DFT results

Compound; Space group; Case; Theory; N(E) within ~0.2 eV of EF [states/eV per atom]
Zr6CrSb2; P-62m; -1.5% uniaxial strain along [1-100], other dimensions held; DFT-LDA; 0.908